Computed values

formula & space group & method & atomic volume [A^3/atom] \\
\hline
ordered ZnSe$_{0.5}$Te$_{0.5}$ & P3m1, no. 156 & PET-MAD-S 1.6 (machine-learned potential) & 25.6 \\
B3 BeSe & - & SOGGA & 16.8 \\